DFT results

HISS run on In1 Na5 O4 [Pmmn, orthorhombic], (010) surface plane, film thickness 3.8 Å finished: theoretical lowest direct band-gap energy E_dir = 2.623 eV
PBEsol run on HfSnS3Se [Imm2], (110) surface, 5.2 Å film finished: theoretical lowest direct band-gap energy E_dir = 1.028 eV
HSEsol run on C4 Si3 Ti1 [Cm, monoclinic], (010) surface plane, film thickness 7.8 Å finished: theoretical lowest direct band-gap energy E_dir = 1.817 eV
HSE03 run on Al3 Ga1 In1 P5 [R3m, rhombohedral], (11-20) surface plane, film thickness 5.9 Å finished: theoretical lowest direct band-gap energy E_dir = 1.071 eV